* free pair of neutral ruthenium and cesium atoms, lowest potential curve found, separated-atom asymptote set to zero: scalar-relativistic PBE0 (remark: not checked against measurements) E$_{int}$ at R = 1.4 Å 46.37 eV, E$_{int}$ at R = 1.5 Å 29.45 eV, E$_{int}$ at R = 1.6 Å 18.18 eV, E$_{int}$ at R = 1.8 Å 6.104 eV, E$_{int}$ at R = 2 Å 1.310 eV, E$_{int}$ at R = 2.2 Å -0.217 eV
* an isolated pair of neutral Xe and Au atoms, lowest electronic state found, relative to the separate atoms: scalar-relativistic r2SCAN (remark: not checked against measurements) E$_{int}$ at R = 0.9 Å 563.9 eV, E$_{int}$ at R = 1 Å 357.1 eV, E$_{int}$ at R = 1.1 Å 227.7 eV, E$_{int}$ at R = 1.2 Å 146.4 eV, E$_{int}$ at R = 1.3 Å 95.01 eV, E$_{int}$ at R = 1.4 Å 62.15 eV
* free pair of neutral beryllium and mercury atoms, lowest potential curve found, separated-atom asymptote set to zero: scalar-relativistic CCSD(T) (remark: not checked against measurements) E$_{int}$ at R = 0.5 Å 536.0 eV, E$_{int}$ at R = 0.6 Å 312.7 eV, E$_{int}$ at R = 0.7 Å 192.6 eV, E$_{int}$ at R = 0.8 Å 119.9 eV, E$_{int}$ at R = 0.9 Å 75.25 eV, E$_{int}$ at R = 1 Å 48.50 eV
* an isolated pair of neutral F and Ne atoms, lowest electronic state found, relative to the separate atoms: scalar-relativistic MP2 (remark: not checked against measurements) E$_{int}$ at R = 0.07 Å 11653.9 eV, E$_{int}$ at R = 0.1 Å 6914.5 eV, E$_{int}$ at R = 0.125 Å 4847.7 eV, E$_{int}$ at R = 0.15 Å 3570.3 eV, E$_{int}$ at R = 0.2 Å 2156.9 eV, E$_{int}$ at R = 0.25 Å 1413.9 eV
* free pair of neutral niobium and molybdenum atoms, lowest potential curve found, separated-atom asymptote set to zero: scalar-relativistic r2SCAN (remark: not checked against measurements) E$_{int}$ at R = 0.3 Å 10344.3 eV, E$_{int}$ at R = 0.35 Å 7010.9 eV, E$_{int}$ at R = 0.4 Å 4992.1 eV, E$_{int}$ at R = 0.45 Å 3504.6 eV, E$_{int}$ at R = 0.5 Å 2514.7 eV, E$_{int}$ at R = 0.6 Å 1406.8 eV
* free pair of neutral palladium and barium atoms, lowest potential curve found, separated-atom asymptote set to zero: scalar-relativistic Hartree-Fock (remark: not checked against measurements) E$_{int}$ at R = 1.4 Å 44.48 eV, E$_{int}$ at R = 1.5 Å 28.20 eV, E$_{int}$ at R = 1.6 Å 17.67 eV, E$_{int}$ at R = 1.8 Å 6.455 eV, E$_{int}$ at R = 2 Å 1.940 eV, E$_{int}$ at R = 2.2 Å 0.229 eV
* free pair of neutral phosphorus and thallium atoms, lowest potential curve found, separated-atom asymptote set to zero: scalar-relativistic MP2 (remark: not checked against measurements; lacks spin-orbit coupling, which matters here) E$_{int}$ at R = 1.6 Å 9.149 eV, E$_{int}$ at R = 1.8 Å 2.693 eV, E$_{int}$ at R = 2 Å 0.168 eV, E$_{int}$ at R = 2.2 Å -0.819 eV, E$_{int}$ at R = 2.4 Å -1.242 eV
* an isolated pair of neutral He and Ta atoms, lowest electronic state found, relative to the separate atoms: scalar-relativistic r2SCAN (remark: not checked against measurements; lacks spin-orbit coupling, which matters here) E$_{int}$ at R = 0.6 Å 140.2 eV, E$_{int}$ at R = 0.7 Å 83.69 eV, E$_{int}$ at R = 0.8 Å 52.03 eV, E$_{int}$ at R = 0.9 Å 33.01 eV, E$_{int}$ at R = 1 Å 21.02 eV, E$_{int}$ at R = 1.1 Å 13.30 eV
* free pair of neutral chromium and thallium atoms, lowest potential curve found, separated-atom asymptote set to zero: scalar-relativistic MP2 (remark: not checked against measurements; lacks spin-orbit coupling, which matters here) E$_{int}$ at R = 1.8 Å 7.097 eV, E$_{int}$ at R = 2 Å 2.661 eV, E$_{int}$ at R = 2.2 Å 0.519 eV, E$_{int}$ at R = 2.4 Å -0.212 eV, E$_{int}$ at R = 2.6 Å -0.634 eV
* free pair of neutral krypton and lead atoms, lowest potential curve found, separated-atom asymptote set to zero: scalar-relativistic CCSD(T) (remark: not checked against measurements; lacks spin-orbit coupling, which matters here) E$_{int}$ at R = 3 Å 0.053 eV, E$_{int}$ at R = 3.25 Å -0.038 eV
* free pair of neutral cobalt and selenium atoms, lowest potential curve found, separated-atom asymptote set to zero: scalar-relativistic PBE0 (remark: not checked against measurements) E$_{int}$ at R = 0.25 Å 9473.6 eV, E$_{int}$ at R = 0.3 Å 6220.1 eV, E$_{int}$ at R = 0.35 Å 4186.3 eV, E$_{int}$ at R = 0.4 Å 2835.1 eV, E$_{int}$ at R = 0.45 Å 1991.0 eV, E$_{int}$ at R = 0.5 Å 1447.7 eV
* free pair of neutral lithium and rhenium atoms, lowest potential curve found, separated-atom asymptote set to zero: scalar-relativistic LDA (remark: not checked against measurements; lacks spin-orbit coupling, which matters here) E$_{int}$ at R = 1.3 Å 6.675 eV, E$_{int}$ at R = 1.4 Å 4.567 eV, E$_{int}$ at R = 1.5 Å 3.275 eV, E$_{int}$ at R = 1.6 Å 2.087 eV, E$_{int}$ at R = 1.8 Å 0.295 eV, E$_{int}$ at R = 2 Å -0.673 eV
* free pair of neutral neon and cesium atoms, lowest potential curve found, separated-atom asymptote set to zero: scalar-relativistic LDA (remark: not checked against measurements) E$_{int}$ at R = 1.2 Å 40.83 eV, E$_{int}$ at R = 1.3 Å 28.40 eV, E$_{int}$ at R = 1.4 Å 20.12 eV, E$_{int}$ at R = 1.5 Å 14.35 eV, E$_{int}$ at R = 1.6 Å 10.19 eV, E$_{int}$ at R = 1.8 Å 4.990 eV
* an isolated pair of neutral Na and Zn atoms, lowest electronic state found, relative to the separate atoms: scalar-relativistic LDA (remark: not checked against measurements) E$_{int}$ at R = 1.6 Å 5.286 eV, E$_{int}$ at R = 1.8 Å 2.747 eV, E$_{int}$ at R = 2 Å 1.342 eV, E$_{int}$ at R = 2.2 Å 0.552 eV, E$_{int}$ at R = 2.4 Å 0.119 eV, E$_{int}$ at R = 2.6 Å -0.103 eV
* an isolated pair of neutral Zr and Tc atoms, lowest electronic state found, relative to the separate atoms: scalar-relativistic LDA (remark: not checked against measurements) E$_{int}$ at R = 0.3 Å 10305.2 eV, E$_{int}$ at R = 0.35 Å 6978.9 eV, E$_{int}$ at R = 0.4 Å 4965.9 eV, E$_{int}$ at R = 0.45 Å 3485.2 eV, E$_{int}$ at R = 0.5 Å 2498.6 eV, E$_{int}$ at R = 0.6 Å 1394.9 eV
* free pair of neutral hydrogen and potassium atoms, lowest potential curve found, separated-atom asymptote set to zero: scalar-relativistic PBE0 (remark: not checked against measurements) E$_{int}$ at R = 0.05 Å 3925.0 eV, E$_{int}$ at R = 0.07 Å 2515.9 eV, E$_{int}$ at R = 0.1 Å 1507.7 eV, E$_{int}$ at R = 0.125 Å 1068.3 eV, E$_{int}$ at R = 0.15 Å 796.6 eV, E$_{int}$ at R = 0.2 Å 493.6 eV
* free pair of neutral chlorine and xenon atoms, lowest potential curve found, separated-atom asymptote set to zero: scalar-relativistic PBE0 (remark: not checked against measurements) E$_{int}$ at R = 1.2 Å 84.22 eV, E$_{int}$ at R = 1.3 Å 57.32 eV, E$_{int}$ at R = 1.4 Å 38.98 eV, E$_{int}$ at R = 1.5 Å 26.68 eV, E$_{int}$ at R = 1.6 Å 18.43 eV, E$_{int}$ at R = 1.8 Å 8.757 eV
* an isolated pair of neutral V and Zn atoms, lowest electronic state found, relative to the separate atoms: scalar-relativistic CCSD(T) (remark: not checked against measurements) E$_{int}$ at R = 0.6 Å 614.9 eV, E$_{int}$ at R = 0.7 Å 352.2 eV, E$_{int}$ at R = 0.8 Å 215.5 eV, E$_{int}$ at R = 0.9 Å 136.5 eV, E$_{int}$ at R = 1 Å 87.67 eV, E$_{int}$ at R = 1.1 Å 56.48 eV
* free pair of neutral arsenic and barium atoms, lowest potential curve found, separated-atom asymptote set to zero: scalar-relativistic r2SCAN (remark: not checked against measurements) E$_{int}$ at R = 0.3 Å 10709.2 eV, E$_{int}$ at R = 0.35 Å 7277.6 eV, E$_{int}$ at R = 0.4 Å 5033.8 eV, E$_{int}$ at R = 0.45 Å 3544.4 eV, E$_{int}$ at R = 0.5 Å 2583.9 eV, E$_{int}$ at R = 0.6 Å 1473.5 eV
* free pair of neutral magnesium and lead atoms, lowest potential curve found, separated-atom asymptote set to zero: scalar-relativistic MP2 (remark: not checked against measurements) E$_{int}$ at R = 0.35 Å 4047.9 eV, E$_{int}$ at R = 0.4 Å 2836.8 eV, E$_{int}$ at R = 0.45 Å 2032.2 eV, E$_{int}$ at R = 0.5 Å 1480.8 eV, E$_{int}$ at R = 0.6 Å 830.7 eV
* free pair of neutral lithium and lutetium atoms, lowest potential curve found, separated-atom asymptote set to zero: scalar-relativistic CCSD(T) (remark: not checked against measurements) E$_{int}$ at R = 1.5 Å 4.900 eV, E$_{int}$ at R = 1.6 Å 3.517 eV, E$_{int}$ at R = 1.8 Å 1.813 eV, E$_{int}$ at R = 2 Å 0.842 eV, E$_{int}$ at R = 2.2 Å 0.283 eV, E$_{int}$ at R = 2.4 Å 0.004 eV
* free pair of neutral arsenic and lutetium atoms, lowest potential curve found, separated-atom asymptote set to zero: scalar-relativistic r2SCAN (remark: not checked against measurements) E$_{int}$ at R = 0.8 Å 472.7 eV, E$_{int}$ at R = 0.9 Å 289.1 eV, E$_{int}$ at R = 1 Å 181.5 eV, E$_{int}$ at R = 1.1 Å 114.9 eV, E$_{int}$ at R = 1.2 Å 73.33 eV, E$_{int}$ at R = 1.3 Å 47.07 eV
* free pair of neutral scandium and iodine atoms, lowest potential curve found, separated-atom asymptote set to zero: scalar-relativistic r2SCAN (remark: not checked against measurements) E$_{int}$ at R = 2 Å 0.742 eV, E$_{int}$ at R = 2.2 Å -2.067 eV, E$_{int}$ at R = 2.4 Å -3.354 eV
* an isolated pair of neutral Te and Cs atoms, lowest electronic state found, relative to the separate atoms: scalar-relativistic ωB97M-V (remark: not checked against measurements) E$_{int}$ at R = 0.8 Å 806.2 eV, E$_{int}$ at R = 0.9 Å 519.5 eV, E$_{int}$ at R = 1 Å 339.8 eV, E$_{int}$ at R = 1.1 Å 228.9 eV, E$_{int}$ at R = 1.2 Å 158.2 eV, E$_{int}$ at R = 1.3 Å 111.4 eV
* free pair of neutral chromium and tellurium atoms, lowest potential curve found, separated-atom asymptote set to zero: scalar-relativistic LDA (remark: not checked against measurements) E$_{int}$ at R = 1.3 Å 45.49 eV, E$_{int}$ at R = 1.4 Å 29.18 eV, E$_{int}$ at R = 1.5 Å 18.14 eV, E$_{int}$ at R = 1.6 Å 10.56 eV, E$_{int}$ at R = 1.8 Å 2.120 eV, E$_{int}$ at R = 2 Å -1.599 eV
* free pair of neutral ruthenium and lead atoms, lowest potential curve found, separated-atom asymptote set to zero: scalar-relativistic LDA (remark: not checked against measurements; lacks spin-orbit coupling, which matters here) E$_{int}$ at R = 1.1 Å 190.8 eV, E$_{int}$ at R = 1.2 Å 123.9 eV, E$_{int}$ at R = 1.3 Å 80.04 eV, E$_{int}$ at R = 1.4 Å 51.14 eV, E$_{int}$ at R = 1.5 Å 32.08 eV, E$_{int}$ at R = 1.6 Å 19.49 eV
* free pair of neutral osmium and bismuth atoms, lowest potential curve found, separated-atom asymptote set to zero: scalar-relativistic CCSD(T) (remark: not checked against measurements; lacks spin-orbit coupling, which matters here) E$_{int}$ at R = 1.2 Å 159.8 eV, E$_{int}$ at R = 1.3 Å 104.8 eV, E$_{int}$ at R = 1.4 Å 68.45 eV, E$_{int}$ at R = 1.5 Å 44.26 eV, E$_{int}$ at R = 1.8 Å 9.681 eV, E$_{int}$ at R = 2 Å 1.723 eV
* free pair of neutral carbon and rhenium atoms, lowest potential curve found, separated-atom asymptote set to zero: scalar-relativistic CCSD(T) (remark: not checked against measurements; lacks spin-orbit coupling, which matters here) E$_{int}$ at R = 1.4 Å -1.935 eV, E$_{int}$ at R = 1.5 Å -4.093 eV
* an isolated pair of neutral F and Ir atoms, lowest electronic state found, relative to the separate atoms: scalar-relativistic Hartree-Fock (remark: not checked against measurements; lacks spin-orbit coupling, which matters here) E$_{int}$ at R = 0.8 Å 177.2 eV, E$_{int}$ at R = 0.9 Å 106.2 eV, E$_{int}$ at R = 1 Å 64.13 eV, E$_{int}$ at R = 1.1 Å 37.84 eV, E$_{int}$ at R = 1.2 Å 21.37 eV, E$_{int}$ at R = 1.3 Å 11.28 eV
* an isolated pair of neutral O and Cu atoms, lowest electronic state found, relative to the separate atoms: scalar-relativistic LDA (remark: not checked against measurements) E$_{int}$ at R = 0.9 Å 42.72 eV, E$_{int}$ at R = 1 Å 23.25 eV, E$_{int}$ at R = 1.1 Å 11.11 eV, E$_{int}$ at R = 1.2 Å 3.761 eV, E$_{int}$ at R = 1.3 Å -0.475 eV, E$_{int}$ at R = 1.4 Å -2.771 eV
* an isolated pair of neutral Y and Sb atoms, lowest electronic state found, relative to the separate atoms: scalar-relativistic MP2 (remark: not checked against measurements) E$_{int}$ at R = 1.5 Å 35.65 eV, E$_{int}$ at R = 1.8 Å 10.41 eV, E$_{int}$ at R = 2 Å 3.562 eV, E$_{int}$ at R = 2.2 Å -0.490 eV, E$_{int}$ at R = 2.4 Å -2.067 eV
* free pair of neutral oxygen and sulfur atoms, lowest potential curve found, separated-atom asymptote set to zero: scalar-relativistic Hartree-Fock (remark: not checked against measurements) E$_{int}$ at R = 0.1 Å 9603.8 eV, E$_{int}$ at R = 0.125 Å 6750.6 eV, E$_{int}$ at R = 0.15 Å 4997.6 eV, E$_{int}$ at R = 0.2 Å 2999.0 eV, E$_{int}$ at R = 0.25 Å 1910.3 eV, E$_{int}$ at R = 0.3 Å 1264.9 eV